DFT results

Within rev-vdW-DF2, AlH(CH3)2Cl* + NiCl* → Al(CH3)2Cl* + NiHCl* on NiAl(100) (Al termination) (remark: this method missed its lab check; a bond is so stretched that an adsorbate may be little more than its pieces; further bonds break past the saddle) is found to have an E_act vs. separately adsorbed reactants of 0.77 eV. Within harmonic transition-state theory on optB88-vdW//rev-vdW-DF2, the reaction Ir(CH2CHCH2)(CO)3* → Ir(CH2CHCH2)(CO)2* + CO* on Ir(211) precovered with 7.7 NH per nm² (1.82 nm² cell) (remark: the same calculation in rev-vdW-DF2 missed its lab check on clean surfaces' barriers; an adsorbed state may be short-lived; it may split as it lands; may be too fast, as any rise to the separated fragments isn't counted) is found to have a 200 °C forward rate constant, log10(k/s⁻¹) of 12.6, a 300 °C forward rate constant, log10(k/s⁻¹) of 12.6 and a 400 °C forward rate constant, log10(k/s⁻¹) of 12.6. The recoil ejection of GeCl from the surface of Si0.5Ge0.5(100)-(2×1) with one H on each dimer atom, then H replaced by Cl at 6.5 per nm² (COM kick to GeCl along the outward normal, E_recoil = 7.902 eV, 3 Ge-Si bonds to slab, group's Ge at depth 2.09 Å from topmost atom, A_cell = 1.22 nm², T = 0 K, one run) was studied in r2SCAN molecular dynamics, where its net restoring force F acting on the recoiling GeCl at 163.43 fs equals 0.78 eV/Å and its net restoring force F acting on the recoiling GeCl at 211.13 fs equals 0.49 eV/Å. Within r2SCAN molecular dynamics, the recoil ejection of O from the surface of bare amorphous Al2O3 (kick along the outward normal to the O atom, which has 2 O-Al bonds to the surface and is outermost, 1.11 nm² cell at 0 K) (remark: not checked against measurements; a weaker kick sends it skimming sideways, and might free it in the end; a learned potential made the glass; from the kinematics of one elastic head-on hit from behind, so not a sputtering threshold) is found to have a minimum He projectile energy E_min for the threshold recoil of 17.2 eV, a minimum Ne projectile energy E_min for the threshold recoil of 11.2 eV, a minimum Ar projectile energy E_min for the threshold recoil of 13.5 eV, a minimum Kr projectile energy E_min for the threshold recoil of 20.5 eV, a minimum Xe projectile energy E_min for the threshold recoil of 28.5 eV and a critical electron-beam energy for recoil ejection of 75.0 keV. Within r2SCAN on r2SCAN+rVV10 geometries, a Ga atom (in C2H6Ga; bonded to 2 C, and to 3 Al of the surface) of the adsorbed product of the step GaMe3 → GaMe2* + Me* on uncovered (111) face of aluminum (adsorbed at an areal density of 0.91/nm²) (remark: the product may have lower forms) is found to have a Bader charge on Ga in the ground state of 0.46 e, a Bader charge of Ga with the core hole (hole charge included) of 0.16 e and an increase in the adsorbate's Bader electron population with the core hole (an overestimate of the charge transfer) of 1.23. Within RPBE//r2SCAN+rVV10, the etch step (*C)3Si• + CH2F2(g) → (*C)3SiF + CH2F(g) (the dangling bond taking F from CH2F2) on 4H-SiC(0001), with one H on each top Si atom (0.98 nm² cell) (remark: not checked against measurements; on the hexagonally stacked one of this polytype's two terraces) is found to have a binding energy of the reactant to the surface (negative if bound) of 0.05 eV, a reaction energy from separated reactants to separated products of -1.14 eV, a reaction energy before product desorption (relative to isolated reactants) of -1.12 eV and an E_des of the gaseous product of -0.03 eV. Within HISS + one-dimensional multiphonon theory with HSE06 coupling, C on S's site in 2H-WS2 in P63/mmc (net spin 0 μB at charge 0 and 1 μB at charge -1) (remark: from an extrapolated curve; other routes probably dominate; such values missed their lab check badly, and real capture can be far faster) is found to have a direct MPE electron capture cross section at 300 K (initial charge 0) of 1.9e-24 cm². Within LAK on r2SCAN geometries, SiC (polytype 4H, P63mc) with 3.8×10²⁰ cm⁻³ of N impurities at 0.781% occupancy of the Si sublattice (neutral dopant in a periodic supercell, quasi-cubic site with 4 C neighbors, undoped r2SCAN lattice parameters, Cs site symmetry, without SOC) (remark: not checked against measurements; another form is close in energy, and other methods may prefer it) is found to have a calculated mean height above the valence band edge of the majority-spin impurity band in the forbidden gap of 1.06 eV, a calculated minimum energy E_min of the impurity-derived majority-spin gap states (vs. VBM) of 0.94 eV, a calculated upper limit of the majority-spin band of impurity gap states above the valence-band maximum (VBM) of 1.12 eV, a fractional occupancy f of the majority-spin impurity band within the gap of 100 %, a proportion of the impurity-induced majority-spin gap states residing on nitrogen of 35 % and a fraction of the majority-spin in-gap impurity band localized on the nearest neighbors of N of 33 %. Within DFT (r2SCAN), an O atom (bonded to 4 In; 3.80 Å from the defect) at interstitial H (charge -1; as a hydroxyl; nearest metals Ga at 2.3 Å, In at 2.4 Å, In at 2.5 Å, In at 2.7 Å and In at 2.8 Å) in amorphous In-Ga oxide (In:Ga = 2:1) (remark: such values missed their lab check; a learned potential made the glass; it may ionize in a larger cell; metals trap two of the electrons, and in HSE06 such forms are almost never as stable as charge +1) is found to have a ¹⁷O quadrupolar coupling constant C_Q of -1.32 MHz and a quadrupole asymmetry parameter η of 0.76. Within DFT (r2SCAN), Cl on Al's site near Al on Ru's site in Al3Ru2 in I4/mmm (remark: not checked against measurements) is found to have a formation energy relative to that of off-center Cl on Ru's site of -0.20 eV. Within PBEsol on r2SCAN+rVV10 geometries, a free-standing (111) film of 6 cation layers cut from monoclinic (P21/c) ZrO2 (bare, doped with 1 Ge for Zr per 49 Å² cell, dopants in the middle layers) (remark: not checked against measurements) is found to have a dopant solution energy (source: rutile GeO2, sink: monoclinic ZrO2) of 1.035 eV per Ge and a doping-induced change in vacuum-level offset (absolute value) of 0.19 eV. The V_Ta–Br complex in TaN in P-6m2 (Br coordinated by 6 N and 7 Ta, vacancy formation energy included, Br referenced to Br2 gas and removed Ta to elemental Ta) was studied in PBEsol on rescaled r2SCAN geometries (remark: not checked against measurements), where its solution energy without ZPE correction equals 7.36 eV and its energy of dissolution (r2SCAN ZPVE included) equals 7.39 eV. Within r2SCAN+rVV10, the reaction Si-N + H2S → Si-SH + H-N of one molecule with one Si-N bond in non-crystalline SiOCN with 11 atom % H (represented by Si40O40N18C10H14) (at one 1.75 Å bond picked for a low product, with the attacked Si bonded to 2 O and 2 N, and the leaving N to 3 Si at angles of 125° and 126° to the bond, with the molecule beside it, before it reacts) (remark: the glass is a bond-switching model) is found to have a QTAIM charge of the attacked Si center of 3.18 e, a Bader charge of the leaving nitrogen of -2.29 e, a Bader charge q of the S from the incoming molecule of -0.02 e and a transferred-H Bader charge of 0.03 e. A P–Cd defect pair (P_N–Cd_Ga) in wurtzite GaN (charge 0, spin 1/2, about Cs symmetry, nucleus: Ga with 3 N at 1.92 to 1.93 Å and 1 P at 2.23 Å, 2.23 Å from the atom with the most spin) was studied in r2SCAN on HSE06 geometries, where its ⁶⁹Ga quadrupolar coupling constant CQ equals 12.1 MHz and its net unpaired spin inside the atomic Voronoi polyhedron equals 0.004 electrons. Within harmonic transition-state theory on rev-vdW-DF2, adsorbed Co(CO)3(NO) splitting into adsorbed Co(CO)3 and adsorbed NO on the Si-terminated (111) facet of CoSi2, precovered with 2.7 N(CH3)2 nm⁻² (surface cell area 1.12 nm²) (remark: this method missed its lab check on clean surfaces' barriers; any barrier to entering the layer is left out; DFT didn't follow the whole path; may be too fast, as any rise to the separated fragments isn't counted) is found to have a log10(reaction probability per collision from the gas) at 300 °C, site blocking by the layer ignored of -2.6. Within DFT-PBEsol, Bi at the fcc Cu Σ9 (114)[1-10] symmetric tilt GB (one segregated atom for every 1.08 nm² of boundary) (remark: only its sign in r2SCAN was checked against measurements) is found to have a Rice-Wang change in work of separation per solute atom, solute at its most stable site on either fracture surface (negative if embrittling) of -1.88 eV. Within r2SCAN+rVV10, the ligand transfer F* + HBr → Br* + HF, which hands Br to a top La atom (originally bonded to 9 F) on LaF3(0001) facet (1.33 nm² surface cell) (remark: not checked against measurements) is found to have an initial-state adsorption energy E_ads (negative values indicate binding) of -0.52 eV, a reaction energy from the separated reactants to the separated products of -0.23 eV, a ΔE from separated reactants to adsorbed products, prior to desorption of -0.80 eV and an energy change on desorption of the gaseous product of 0.57 eV. An O atom (bonded to 1 In and 3 Zn; 3.45 Å from the defect) at an O vacancy holding one H (charge +1; as H on metal; the missing O was bonded to 3 In and 1 Zn; nearest metals In at 2.2 Å, In at 2.3 Å, Zn at 2.7 Å, In at 2.7 Å and Zn at 3.6 Å) in amorphous In-Ga-Zn-O (In:Ga:Zn = 10:1:1) was studied in HSE06 on r2SCAN geometries (remark: such values missed their lab check; a learned potential made the glass), where its ¹⁷O quadrupolar coupling constant C_Q equals -2.65 MHz. A gain peak (mostly the symmetric Si-H stretch of SiH2 bonded to Cl and Si) in the infrared difference spectrum (after less before, reacting groups only, field normal to the surface, 20 cm-1 line width) of the step SiH2Cl2(g) → SiH2Cl* + Cl* (at two bonded surface atoms (bare Si and bare Si)) on Si(110) with adsorbed H covering the rest of the surface (cell area 1.3 nm²) was studied in r2SCAN+rVV10 (remark: not checked against measurements; the product may have lower forms), where its IR intensity increase ΔI per cell, as one line of the same peak height equals 1.8 km/mol. An O atom (bonded to 1 In and 2 Ga; 2.83 Å from the defect) at an O vacancy (charge +2; the missing O was bonded to 3 Ga and 1 Zn; nearest metals Ga at 2.1 Å, Ga at 2.3 Å, Ga at 2.3 Å, Zn at 2.4 Å and Ga at 3.0 Å) in amorphous In-Ga-Zn-O (In:Ga:Zn = 1:3:2) was studied in HSE06 on r2SCAN geometries (remark: such values missed their lab check; a learned potential made the glass), where its ¹⁷O quadrupolar coupling constant C_Q equals 5.77 MHz. Within r2SCAN+rVV10, a surface O atom (bonded to 2 H and 2 La; donating an H bond to O; 0.1 Å above the adsorbate-free surface's top heavy atom) beside reacted SiMe3Cl (split into C3H9Si (on O) and Cl (on La)) on hydroxylated hexagonal La2O3(0001), with 10.0 OH per nm² (coverage 0.83 per nm²) (remark: one of several forms of this termination; the surface is metastable, as it has a lower form; other products may be lower) is found to have a distance from O to its nearest bonded H neighbour of 0.96 angstrom, a d_max(O–H) of 1.02 angstrom, a distance from O to its nearest bonded La neighbour of 2.80 angstrom, a d_max(O–La) of 3.09 angstrom and a H···A contact length of the donated hydrogen bond (A = O) of 1.58 angstrom. interstitial O in a non-crystalline In-Ga-Zn mixed oxide (In:Ga:Zn = 4:1:1 by moles of metal) (at a site where it rests at charge 0 as a peroxide ion, with O bonded to In at 2.32 Å, In at 2.35 Å, Zn at 2.49 Å, and O bonded to In at 2.24 Å, In at 2.27 Å, In at 2.62 Å) was studied in hybrid DFT (HSE06) (remark: a learned potential made the glass; not checked against measurements, and a related check on crystals missed; a single hole may be bound too weakly; one site in one model; includes a lasting rearrangement of the glass), where its effective correlation energy U_eff equals -1.04 eV. Within hybrid DFT (HSE06), a substitutional Au atom (Au_C) in C in Fd-3m (charge -1, spin 1, about C3v symmetry, nucleus: C with 3 C at 1.48 to 1.49 Å and 1 Au at 1.89 Å, 1.89 Å from the atom with the most spin) is found to have a ¹³C isotropic hyperfine parameter a_iso of -4.60 MHz, a b(¹³C) (where A∥ = a + 2b) of -1.24 MHz, a net unpaired spin inside the atomic Voronoi polyhedron of 0.010 electrons, a s-projected spin magnetization within the atom's PAW sphere of -0.001 electrons and a p-orbital spin population in the atom's PAW sphere of -0.004 electrons. Within one-shot HSE06 on r2SCAN+rVV10 orbitals and geometries, a free-standing (001) film of 6 cation layers cut from antipolar orthorhombic (Pbca) Hf0.5Zr0.5O2 (indexed on a 10.0 × 5.2 × 5.1 Å cell, Hf and Zr in alternate planes, bare, doped with 2 Y for Hf and 1 O vacancy per 53 Å² cell, dopants in the middle layers) (remark: not checked against measurements; includes a rearrangement of a face) is found to have a dopant solution energy (bixbyite Y2O3 consumed, monoclinic HfO2 formed) of 0.230 eV per Y. an extra Rh atom in amorphous In2O3 (charge +3, mean over cells) was studied in DFT (r2SCAN) (remark: a learned potential made the glass; charge or spin leaves the guest in some cells), where its Bader charge of Rh at the highest-energy point of the migration path equals 1.29 e, its total magnetization at the diffusion saddle point equals 1 μB, its first-neighbor distance of Rh at the saddle point for migration equals 1.96 angstrom and its strain energy of the glass at the transition state of migration equals 6.75 eV. SiCl4(a) → SiCl3(a) + Cl(a) on Si-terminated t-MoSi2(112) predosed to a coverage of 6.5 Br atoms/nm² (surface cell area 1.24 nm²) was studied in rev-vdW-DF2 (remark: this method missed its lab check on clean surfaces' barriers; the surface itself rearranges; the layer has a lower arrangement that the search missed; the layer rearranges into a higher form than its reference, and a lower one may exist), where its activation energy (Ea) relative to the adsorbed reactant state equals 1.82 eV. A F–F defect pair (F_O–F_O) in wurtzite BeO (charge -2, atom: Be with 2 O at 1.74 to 1.83 Å, 2 Be at 2.05 to 2.20 Å and 1 F at 2.12 Å, 1.2 Å from the defect) was studied in r2SCAN ΔSCF (remark: such values missed their lab check, which had only other elements), where its ΔBE(Be 1s) vs. defect-free bulk equals -2.86 eV. Within DFT (r2SCAN), Ca on Al's site next to Ge on Al's site in wurtzite AlN in P63mc (charge 0) (remark: such values missed their lab check) is found to have a N 1s EB(defective) − EB(pristine) in the initial-state picture for an atom 3.4 Å from the defect centre of 0.27 eV and a N 1s EB(defective) − EB(pristine) in the initial-state picture for an atom 3.6 Å from the defect centre of -1.09 eV. the reaction Al(iPr-amd)I2* → AlI2* + iPr-amd* on Al/Cu-terminated η2-CuAl(001) (axes b < c < a) (iPr-amd: N,N'-diisopropylacetamidinate) was studied in harmonic transition-state theory on rev-vdW-DF2 (remark: this method missed its lab check on barriers), where its 200 °C forward rate constant, log10(k/s⁻¹) equals 8.2, its 300 °C forward rate constant, log10(k/s⁻¹) equals 9.0, its 400 °C forward rate constant, log10(k/s⁻¹) equals 9.5, its log10 of the reverse reaction rate per site in s⁻¹ at unit coverages and 300 °C equals 6.9 and its log₁₀ of the surface reaction probability per collision from the gas phase at 300 °C equals 0.0. Within optB88-vdW//rev-vdW-DF2, adsorbed NbI5 on the Si-terminated (10-12) surface of NbSi2 at a preadsorbed Si coverage of 13.7 atoms nm⁻² (surface cell area 1.53 nm²) (remark: the same calculation in rev-vdW-DF2 missed its lab check on clean surfaces; the surface itself rearranges; an adsorbed state may be short-lived; it may split as it lands; the layer has a lower arrangement that the search missed) is found to have an E_ads − E_ads(clean surface), positive if weaker of 0.67 eV. An O–O defect pair (O_i–O_i) in β-Si3N4 (spin-polarized, total moment 0 μB at charge state 0 and 1 μB at charge state -1, not the lowest-energy structure but a metastable one at charge state 0) was studied in HSE06 + one-dimensional multiphonon theory (remark: from an extrapolated curve; near or past the s-wave limit, so it only shows fast capture; such values missed their lab check badly, and real capture can be far faster), where its hole trapping cross-section at 300 K, direct multiphonon mechanism, trap charge -1 before capture equals 1.8e-14 cm², its hole trapping cross-section at 150 K, direct multiphonon mechanism, trap charge -1 before capture equals 3e-14 cm², its hole trapping cross-section at 450 K, direct multiphonon mechanism, trap charge -1 before capture equals 1.4e-14 cm², its nonradiative hole capture coefficient at 300 K, direct multiphonon emission, for a centre initially in charge state -1 equals 2e-07 cm³/s and its Ea(σp) near 300 K, q = -1 before capture equals -0.02 eV. The reaction B-O + HCl → B-Cl + H-O of one molecule with one B-O bond in amorphous Si30B8O72 (borosilicate glass, 4 B : 15 Si) (attack on B in one BO3 unit, breaking a representative 1.37 Å bond to the O that bridges 1 B and 1 Si at 131°) was studied in transition-state theory on r2SCAN+rVV10 (remark: not checked against measurements; the glass is a bond-switching model; may be several orders of magnitude too high; the highest of 2 saddles; no tunnelling or back reaction), where its log10 of the reaction rate constant k in s⁻¹ at 25 °C, starting from the molecular precursor state beside the bond equals -4.9 and its base-10 logarithm of the per-bond reaction rate in s⁻¹ under equilibrium with the gas phase (p = 1 bar, T = 25 °C) equals -9.3.